{"formula": "ScSbO4", "sg": "Cmmm", "xc": "DFT-r2SCAN", "field gradient Vzz (Sc) [×10²¹ V/m²]": 2.82, "field gradient's asymmetry (Sc)": 0.59, "quadrupole coupling size (Sc) [MHz]": 15.0, "highest NQR line (Sc) [MHz]": 3.10, "field gradient Vzz (Sb) [×10²¹ V/m²]": 12.2, "field gradient's asymmetry (Sb)": 0.93}